PBEsol on HSE06 geometries gives the lanthanum-tantalum pair (La_Hf–Ta_Hf) in monoclinic HfO2 (P2_1/c) (charge +1, spin 1/2, about C1 symmetry, nucleus: Hf with 7 O at 2.02 to 2.23 Å, 3.12 Å from the atom with the most spin) (remark: the isotropic part lacks core polarization) a ¹⁷⁷Hf isotropic hyperfine parameter a_iso of -7.11 MHz and an axial part (A∥ − A_iso)/2 of the ¹⁷⁷Hf hyperfine tensor of -0.28 MHz.